First-principles data

pristine W(110), reaction Hf(NMe2)4 → Hf(NMe2)3* + NMe2* (Hf(NMe2)4 = tetrakis(dimethylamido)hafnium) at a full inhibitor layer of butylphosphonic acid (bound by BuPO3H2 → PC4H10O3* + ½ H2; 5.4 per nm²), less one molecule per cell,, at a gas pressure of 10 Pa, in a 1.48 nm² simulation cell; transition-state theory on optB88-vdW//r2SCAN+rVV10 (remark: not checked against measurements; from a constrained structure, not a true saddle; the inhibitors move aside, over an unknown barrier; the reference layer relaxed to a lower form; with estimated vibrations); log10 of the surface reaction rate constant relative to the adsorbed state, k in s⁻¹, T = 250 °C -75.3
OH-terminated amorphous SiO2 (4.1 OH nm⁻²), reaction [C5H9O2]* + HfCl4 → Cl* + [C5H9O2]HfCl3 at a full inhibitor layer of pivalic acid (bound by tBuCOOH + OH* → C5H9O2* + H2O; 2.8 per nm²), at a gas pressure of 10 Pa, in a 1.45 nm² simulation cell; transition-state theory on ωB97M-V//r2SCAN+rVV10 (remark: not checked against measurements; a higher saddle may lie on the way; one patch of a glass that a learned potential made; the slab has a lower form; with estimated vibrations); log10 of the surface reaction rate constant relative to the adsorbed state, k in s⁻¹, T = 250 °C -0.2
OH-terminated amorphous HfO2 (6.7 OH nm⁻²), reaction [C4H9O3P]H* + HfCp(NMe2)3 → [C4H9O3P]Hf(C5H5)(NMe2)2* + HNMe2 (HfCp(NMe2)3 = (cyclopentadienyl)tris(dimethylamido)hafnium) at a full inhibitor layer of butylphosphonic acid (bound by BuPO3H2 + OH* → PC4H10O3* + H2O; 3.3 per nm²), less one molecule per cell,, at a gas pressure of 10 Pa, in a 1.19 nm² simulation cell; transition-state theory on rev-vdW-DF2//r2SCAN+rVV10 (remark: not checked against measurements; from a constrained structure, not a true saddle; one patch of a glass that a learned potential made; with estimated vibrations); log10 of the surface reaction rate constant relative to the adsorbed state, k in s⁻¹, T = 250 °C 4.1
OH-terminated amorphous Al2O3 (7.2 OH nm⁻²), reaction AlMe3 → AlMe2* + Me* (AlMe3 = trimethylaluminium) at a full inhibitor layer of aniline (bound by aniline + OH* → C6H6N* + H2O; 4.5 per nm²), less one molecule per cell,, at a gas pressure of 10 Pa, in a 1.11 nm² simulation cell; transition-state theory on ωB97M-V//r2SCAN+rVV10 (remark: not checked against measurements; one patch of a glass that a learned potential made; the slab has a lower form; with estimated vibrations); log10 of the surface reaction rate constant relative to the adsorbed state, k in s⁻¹, T = 250 °C 4.6
bare (100) face of TiN, reaction [C5HF6O2]* + MoCl5 → Cl* + [C5HF6O2]MoCl4* at a full inhibitor layer of hexafluoroacetylacetone (enol) (bound by Hhfac → C5HO2F6* + ½ H2; 2.8 per nm²), at a gas pressure of 10 Pa, in a 1.78 nm² simulation cell; transition-state theory on optB88-vdW//r2SCAN+rVV10 (remark: not checked against measurements; from a constrained structure, not a true saddle; the adsorbed precursor is ionized, so this holds only at about one per cell; with estimated vibrations); log10 of the surface reaction rate constant relative to the adsorbed state, k in s⁻¹, T = 400 °C -15.8
OH-terminated amorphous TiO2 (4.1 OH nm⁻²), reaction HfCl4 → HfCl3* + Cl*, at a gas pressure of 10 Pa, in a 1.46 nm² simulation cell; transition-state theory on ωB97M-V//r2SCAN+rVV10 (remark: r2SCAN+rVV10 missed its lab check on sticking probabilities; one patch of a glass that a learned potential made); log10 of the surface reaction rate constant relative to the adsorbed state, k in s⁻¹, T = 250 °C 5.8
pristine Ru(0001), reaction [C6H17N2Si]* + MoO2Cl2 → Cl* + [C6H17N2Si]MoO2Cl* at a full inhibitor layer of bis(dimethylamino)dimethylsilane (bound by SiMe2(NMe2)2 → SiC6H17N2* + ½ H2; 1.9 per nm²), at a gas pressure of 10 Pa, in a 1.57 nm² simulation cell; transition-state theory on optB88-vdW//r2SCAN+rVV10 (remark: not checked against measurements; from a constrained structure, not a true saddle; the adsorbed precursor is ionized, so this holds only at about one per cell; with estimated vibrations); log10 of the surface reaction rate constant relative to the adsorbed state, k in s⁻¹, T = 400 °C 3.6
a-Si3N4 with 4.3 NH2/nm² and 4.3 NH/nm², reaction [C2H3O2]* + Ti(NMe2)4 → NMe2* + [C2H3O2]Ti(NMe2)3 (Ti(NMe2)4 = tetrakis(dimethylamido)titanium) at a full inhibitor layer of acetic acid (bound by AcOH + NH2* → C2H3O2* + NH3; 4.3 per nm²), less one molecule per cell,, at a gas pressure of 10 Pa, in a 1.16 nm² simulation cell; transition-state theory on ωB97M-V//r2SCAN+rVV10 (remark: not checked against measurements; its edge-sharing tetrahedra may be unusually reactive; one patch of a glass that a learned potential made; the slab has a lower form; with estimated vibrations); log10 of the surface reaction rate constant relative to the adsorbed state, k in s⁻¹, T = 250 °C -15.2
pristine Mo(110), reaction MoOCl4 → MoOCl3* + Cl* at a full inhibitor layer of aniline (bound by aniline → C6H6N* + ½ H2; 2.6 per nm²), at a gas pressure of 10 Pa, in a 1.54 nm² simulation cell; transition-state theory on rev-vdW-DF2//r2SCAN+rVV10 (remark: not checked against measurements; each molecule is taken to wait as the bound ion; from a constrained structure, not a true saddle; the adsorbed precursor is ionized, so this holds only at about one per cell; the inhibitors move aside, over an unknown barrier; the top may be a constrained point on the way into the layer; with estimated vibrations); log10 of the surface reaction rate constant relative to the adsorbed state, k in s⁻¹, T = 400 °C -3.9
pristine Co(0001), reaction Hf(NMe2)4 → Hf(NMe2)3* + NMe2* (Hf(NMe2)4 = tetrakis(dimethylamido)hafnium) at a full inhibitor layer of acetic acid (bound by AcOH → C2H3O2* + ½ H2; 6.8 per nm²), at a gas pressure of 10 Pa, in a 1.47 nm² simulation cell; transition-state theory on rev-vdW-DF2//r2SCAN+rVV10 (remark: not checked against measurements; a structure isn't fully relaxed; from a constrained structure, not a true saddle; the inhibitors move aside, over an unknown barrier; with estimated vibrations); log10 of the surface reaction rate constant relative to the adsorbed state, k in s⁻¹, T = 250 °C -25.2
Ge(100)-(2×1):H with one H per dimer atom, reaction Ge-H* + PH3 → Ge-PH2* + H2, at a gas pressure of 10 Pa, in a 1.28 nm² simulation cell; transition-state theory on optB88-vdW//r2SCAN+rVV10 (remark: r2SCAN+rVV10 missed its lab check on sticking probabilities; with estimated vibrations); log10 of the surface reaction rate constant relative to the adsorbed state, k in s⁻¹, T = 250 °C -6.4
native oxide of molybdenum, modeled as amorphous MoO3 with 4.1 OH per nm², reaction O-H* + MoCl5 → O-MoCl4* + HCl at a full inhibitor layer of ethanol (bound by EtOH + OH* → C2H5O* + H2O; 3.4 per nm²), at a gas pressure of 10 Pa, in a 1.46 nm² simulation cell; transition-state theory on optB88-vdW//r2SCAN+rVV10 (remark: not checked against measurements; from a constrained structure, not a true saddle; one patch of a glass that a learned potential made; the products lie above the transition state; with estimated vibrations); log10 of the surface reaction rate constant relative to the adsorbed state, k in s⁻¹, T = 400 °C 6.4
model native oxide of Cu: Cu2O(100), bridging OH coverage 5.6 per nm², reaction Hf(NO3)4 → Hf(NO3)3* + NO3*, at a gas pressure of 10 Pa, in a 1.43 nm² simulation cell; transition-state theory on HSE06-D3(BJ)//r2SCAN+rVV10 (remark: r2SCAN+rVV10 missed its lab check on sticking probabilities; with estimated vibrations); log10 of the surface reaction rate constant relative to the adsorbed state, k in s⁻¹, T = 250 °C -1.6
2×1 reconstruction of the Si0.5Ge0.5 (100) surface terminated with one hydrogen per dimerized atom, reaction Si-H* + SiMe3(NMe2) → Si-NMe2* + SiHMe3 (SiMe3(NMe2) = (dimethylamino)trimethylsilane), at a gas pressure of 10 Pa, in a 1.22 nm² simulation cell; transition-state theory on HSE06-D3(BJ)//r2SCAN+rVV10 (remark: r2SCAN+rVV10 missed its lab check on sticking probabilities; one random arrangement of the alloy; with estimated vibrations); log10 of the surface reaction rate constant relative to the adsorbed state, k in s⁻¹, T = 250 °C -2.0
pristine Cu(111), reaction [C4H9S]* + CoCp2 → C5H5* + [C4H9S]Co(C5H5) (CoCp2 = bis(cyclopentadienyl)cobalt) at a full inhibitor layer of butanethiol (bound by BuSH → C4H9S* + ½ H2; 6.1 per nm²), at a gas pressure of 10 Pa, in a 1.48 nm² simulation cell; transition-state theory on rev-vdW-DF2//r2SCAN+rVV10 (remark: not checked against measurements; an inhibitor lifts off the surface, over an unknown barrier; from a constrained structure, not a true saddle; with estimated vibrations); log10 of the surface reaction rate constant relative to the adsorbed state, k in s⁻¹, T = 250 °C -28.6